Simulation summary

[scalar-relativistic r²SCAN] hydrogen–rhodium neutral-atom pair in isolation, lowest-energy electronic state found: excitation energy from the lowest to the next electron configuration found at 1.3 Å = 0.57 eV
[scalar-relativistic r²SCAN] cadmium–osmium neutral-atom pair in isolation, lowest-energy electronic state found: excitation energy from the lowest to the next electron configuration found at 0.4 Å = 0.33 eV, excitation energy from the lowest to the next electron configuration found at 0.45 Å = 0.19 eV, excitation energy from the lowest to the next electron configuration found at 0.7 Å = 0.26 eV, excitation energy from the lowest to the next electron configuration found at 0.8 Å = 0.12 eV, excitation energy from the lowest to the next electron configuration found at 0.9 Å = 0.44 eV, excitation energy from the lowest to the next electron configuration found at 1 Å = 0.06 eV
[scalar-relativistic r²SCAN] argon–cesium neutral-atom pair in isolation, lowest-energy electronic state found: excitation energy from the lowest to the next electron configuration found at 1.3 Å = 0.57 eV, excitation energy from the lowest to the next electron configuration found at 1.4 Å = 0.16 eV, excitation energy from the lowest to the next electron configuration found at 1.5 Å = 0.85 eV
[scalar-relativistic r²SCAN] an isolated pair of neutral N and Fe atoms, lowest electronic state found: excitation energy from the lowest to the next electron configuration found at 1.3 Å = 0.01 eV, excitation energy from the lowest to the next electron configuration found at 1.4 Å = 0.01 eV
[scalar-relativistic r²SCAN] an isolated pair of neutral Sc and Ti atoms, lowest electronic state found: excitation energy from the lowest to the next electron configuration found at 2 Å = 0.04 eV
[scalar-relativistic r²SCAN] hydrogen–tantalum neutral-atom pair in isolation, lowest-energy electronic state found: excitation energy from the lowest to the next electron configuration found at 0.7 Å = 0.10 eV, excitation energy from the lowest to the next electron configuration found at 0.8 Å = 0.09 eV, excitation energy from the lowest to the next electron configuration found at 1 Å = 0.04 eV, excitation energy from the lowest to the next electron configuration found at 1.1 Å = 0.05 eV, excitation energy from the lowest to the next electron configuration found at 1.2 Å = 0.05 eV, excitation energy from the lowest to the next electron configuration found at 1.3 Å = 0.28 eV
[scalar-relativistic r²SCAN] chromium–strontium neutral-atom pair in isolation, lowest-energy electronic state found: excitation energy from the lowest to the next electron configuration found at 0.3 Å = 0.89 eV, excitation energy from the lowest to the next electron configuration found at 0.35 Å = 0.55 eV, excitation energy from the lowest to the next electron configuration found at 0.4 Å = 0.30 eV, excitation energy from the lowest to the next electron configuration found at 0.45 Å = 0.69 eV, excitation energy from the lowest to the next electron configuration found at 0.5 Å = 0.78 eV, excitation energy from the lowest to the next electron configuration found at 1 Å = 0.19 eV
[scalar-relativistic r²SCAN] vanadium–tellurium neutral-atom pair in isolation, lowest-energy electronic state found: excitation energy from the lowest to the next electron configuration found at 2 Å = 0.49 eV, excitation energy from the lowest to the next electron configuration found at 2.2 Å = 0.40 eV